DFT results

thermal ALD of NbSi2 on Si-terminated NbSi2(10-12) from NbH3Cp2, then SiH4, doses: 10 Pa for 2 s then 100 Pa for 10 s, with 5 s purges | a mean-field microkinetic model on RPBE//rev-vdW-DF2 (worse than guessing on published processes) (remark: this model missed its lab check; the model has no sink for the precursor's carbon, so any that stays limits growth; saturation is unsure, as dense layers rebuild the surface; no growth of NbSi2; that may be false, as this functional puts deposition too far uphill) | net growth per cycle of niobium at a deposition temperature of 100 °C 0.00 atoms/nm² | net growth per cycle of silicon at a deposition temperature of 100 °C 0.00 atoms/nm² | net growth per cycle of niobium at a deposition temperature of 200 °C 0.00 atoms/nm² | net growth per cycle of silicon at a deposition temperature of 200 °C 0.00 atoms/nm² | net growth per cycle of niobium at a deposition temperature of 300 °C 0.00 atoms/nm² | net growth per cycle of silicon at a deposition temperature of 300 °C 0.00 atoms/nm²